- an O vacancy holding two H in amorphous In2O3: r²SCAN (remark: a learned potential made the glass; not checked against measurements; in r2SCAN it would probably ionise first at some sites) standard deviation over sites of the lowest single-jump migration barrier (two metal–H to one metal–H plus OH, charge 0) 0.25 eV, SD over sites of the lowest one-hop barrier, H moving among the metal atoms, q = 0 0.48 eV
- an O vacancy near the interface of amorphous HfO2 on monolayer MoS2, 1.1 Å into the amorphous HfO2 from interface 1, total charge +1, reaction: H in the O vacancy → the vacancy + H on a nearby anion: r²SCAN+rVV10 + transition-state theory with a kT/h prefactor (remark: one path at one site in one model; may include a change elsewhere in the stack; not checked against measurements) log₁₀ of the forward reaction rate (s⁻¹) including zero-point energy at 125 °C 1.5, log₁₀ of the forward reaction rate (s⁻¹) including zero-point energy at 400 °C 6.4
- Si, substitutional Gd atom: HSE closest gadolinium–silicon distance, charge state +1 2.71 Å, magnitude of the Gd displacement from its lattice site for defect charge +1 1.05 Å, closest gadolinium–silicon distance, charge state 0 2.71 Å, magnitude of the Gd displacement from its lattice site for defect charge 0 1.05 Å, closest gadolinium–silicon distance, charge state -1 2.73 Å, magnitude of the Gd displacement from its lattice site for defect charge -1 1.03 Å
- α-cristobalite SiO2(101) with 4.9 single silanols per nm², N atom (in C8H19HfN2; bonded to 2 C and Hf; accepting an H bond from O) of the adsorbed product of the step O-Hf(NEt2)3* → O-Hf(NEt2)(NEtCHMe)* + HNEt2 (earlier: Hf(NEt2)4 binds at O-H and loses NEt2 as HNEt2), coverage 0.61 per nm²: PBEsol ΔSCF on r²SCAN+rVV10 geometries (remark: not checked against measurements; the product may have lower forms) core-level N 1s binding-energy shift (relative to N bonded to 2 C and Hf in gaseous Hf(NEt2)4) 0.48 eV
- amorphous 1:2:1 indium-gallium-zinc oxide, O atom (bonded to 1 Ga and 3 Zn; 2.84 Å from the defect) at an O vacancy holding one H (charge -1; as H on metal; the missing O was bonded to 1 In, 1 Ga and 1 Zn; nearest metals In at 2.0 Å, Zn at 2.1 Å, Ga at 2.6 Å, Ga at 3.2 Å and Zn at 3.5 Å): HSE06 on r²SCAN geometries (remark: such values missed their lab check; a learned potential made the glass; metals trap two of the electrons, and in HSE06 such forms are almost never as stable as charge +1; includes a lasting rearrangement of the glass) NQCC C_Q for ¹⁷O -1.23 MHz
- substrate-free 1L 2H-WS<sub>2</sub> with one C adatom: HSE (remark: the same atoms are lower as another defect; such values missed their lab check) (2+/+) charge transition level above the VBM -0.40 eV, (2+/+) charge transition level below the CBM 2.76 eV, vacuum-aligned ε(+2/+1) -6.51 eV, (+/0) charge transition level above the VBM 1.02 eV, donor ionization energy (+/0) 1.34 eV, vacuum-aligned ε(+1/0) -5.09 eV
- amorphous In-Ga mixed oxide with a molar In-to-Ga ratio of 3:1, O atom (bonded to 3 In and 1 Ga; 3.80 Å from the defect) at an O vacancy (charge 0; the missing O was bonded to 3 In; nearest metals In at 1.7 Å, In at 2.0 Å, In at 2.1 Å, In at 3.7 Å and In at 3.7 Å): HSE06 on r²SCAN geometries (remark: such values missed their lab check; a learned potential made the glass; the structure isn't a minimum in HSE06; it may ionize in a larger cell) NQCC C_Q for ¹⁷O 2.78 MHz
- clean Rh(111), Cl atom (bonded to Mo) of intact adsorbed MoO2Cl2, coverage 1.01 × 10¹⁴ cm⁻²: r²SCAN ΔSCF on r²SCAN+rVV10 geometries (remark: its lab check passed, but had no case like this; at best metastable, as a reacted form is lower; a charge-transfer final state, so the main line may lie higher) E<sub>B</sub>(Cl 2p3/2) (E<sub>F</sub> = 0, calibrated to one experimental line) 197.61 eV
- amorphous InGaZnO<sub>4</sub> cooled from the melt at 3 K/ps, O atom (neighbours Zn at 1.87 Å (which has 3 O), Ga at 1.94 Å (5 O), In at 2.16 Å (6 O), In at 2.56 Å (5 O); 2.57 Å from the defect) at an O vacancy (charge +1; the missing O was bonded to 2 In and 1 Zn; nearest metals Zn at 1.9 Å, In at 2.0 Å, In at 2.0 Å, Ga at 3.3 Å and Zn at 3.6 Å): HSE06 on r²SCAN geometries (remark: a learned potential made the glass; this form is never the stable one in HSE06) atomic s spin population ρ<sub>s</sub> in the PAW sphere 0.006 electrons, p-orbital spin population in the atom's PAW sphere 0.043 electrons
- gaseous MoCl2⁺, quartet, cation of: molybdenum dichloride: ωB97X-D3(BJ) harm. freq. (mode 1/3, ascending) 88 cm⁻¹, harm. freq. (mode 2/3, ascending) 467 cm⁻¹, harm. freq. (mode 3/3, ascending) 515 cm⁻¹
- gas-phase reaction GeMe3(NEtMe) → GeMe3(NHMe) + C2H4: r²SCAN-D4//PBE0-D3(BJ) (remark: not checked against measurements) one-step enthalpic barrier at 298 K 246.7 kJ mol⁻¹
- GaAs (F-43m) with C on 6.25% of the As sites (1.4×10²¹ cm⁻³), periodic array of neutral dopants, at the undoped r2SCAN lattice, no spin-orbit coupling: LAK on r²SCAN geometries (remark: the same calculation in HSE06 missed its lab check) theoretical host band gap change from the same number of free holes alone (jellium countercharge, no dopant atoms) 0.001 eV, absorption-edge blueshift for the pristine host with as many holes and a uniform compensating background 0.626 eV, optical mass m<sub>opt</sub> with the acceptors replaced by host atoms and jellium at the same hole count 0.456 m_e, unscreened plasma frequency ħω_p (undoped host, same hole density, compensating jellium) 2.04 eV
- Pd interstitial inside the layer of free-standing monolayer 2H-MoS<sub>2</sub>: dielectric-dependent range-separated hybrid r²SCAN (remark: the same atoms are lower as another defect; such values missed their lab check) (2+/+) charge transition level above the VBM 0.18 eV, (2+/+) charge transition level below the CBM 2.57 eV, vacuum-aligned ε(+2/+1) -6.47 eV, (+/0) charge transition level above the VBM 1.12 eV, donor ionization energy (+/0) 1.64 eV, vacuum-aligned ε(+1/0) -5.54 eV
- oxygen vacancy near the a-Al<sub>2</sub>O<sub>3</sub>/β-Ga<sub>2</sub>O<sub>3</sub>(-201) interface, 3.1 Å into the β-Ga2O3 from interface 2, at a site bonded to 3 Ga: r²SCAN (remark: one site in one model; the same calculation in HSE06 missed its lab check) U_eff = E(q+1) + E(q−1) − 2E(q) at q = +1 -0.36 eV
- single Mo adatom on one layer of pseudomorphic W on Ta(110): GGA-PBEsol (remark: the same calculation in r2SCAN+rVV10 missed its lab check on metal adatoms; the added element's arrangement is assumed) adatom binding energy relative to the free atom (negative = bound) -6.200 eV
- gaseous SbH2(iPr), name: dihydrido(isopropyl)antimony: PBE0-D3(BJ)//ωB97X-D3(BJ) (remark: not checked against measurements; the ion is at best metastable) adiabatic electron affinity (AEA) -0.57 eV, VDE (anion) 0.55 eV